Calculated properties

We ran HSE12 on Mg2PtAl in No. 194 and found that its theoretical Eg is 0.00 eV.

We ran DFT (LDA) on a free-standing 2D crystal of TiSTe in No. 10 (layer count 4) and found that its theoretical Eg is 0.00 eV.

When a (110) film of SrCa2Al (about 8 Å thick (on the ordered crystal's own axes), with La for the outermost Ca) is calculated with DFT-HSE06, the theoretical Eg is 0.00 eV.

When LiAuH2(11-20) in No. 166 (7.8 Å thick film) is calculated with HSE12, the theoretical Eg is 2.09 eV.

We ran r2SCAN-L on CrCo(001) in No. 51 (8.6 Å thick film) and found that its theoretical Eg is 0.00 eV.

We ran DFT-PBEsol on the (100) surface of Sc2RuZn4 in P4/nmm (10.0 Å film) and found that its theoretical Eg is 0.00 eV.

We ran SCAN on InGaS2 in No. 140 and found that its theoretical Eg is 0.16 eV.

When a free-standing 2D crystal of HfZr2TiS8 in No. 3 (1-layer) is calculated with HSE06+D3, the theoretical Eg is 1.61 eV.

We ran HSEsol on Fr2HCl(11-20) in No. 166 (14.2 Å thick film) and found that its theoretical Eg is 3.23 eV.

We ran DFT-HSE06 on Ba2AuP(110) in No. 225 (16.5 Å thick film) and found that its theoretical Eg is 0.94 eV.

We ran mBEEF on IrInO4 in No. 14 and found that its theoretical Eg is 0.00 eV.

When CdHg2Se2Te(100) in No. 36 (13.2 Å thick film) is calculated with DFT-HSE06, the theoretical Eg is 1.41 eV.